{"formula": "Mg8PdCu2", "sg": "Immm", "xc": "r2SCAN", "lightness (L*)": 88, "redness (a*)": -5, "yellowness (b*)": -2, "chroma (C*_ab)": 5}